First-principles data

CaMg5Cu2 (Immm), (010) surface, 12.3 Å film
functional: DFT (LDA)
vacuum work function: 3.51 eV

NbTiSc2Ge2 (001) (#115), 22.0 Å slab
functional: DFT-r2SCAN
vacuum work function: 2.81 eV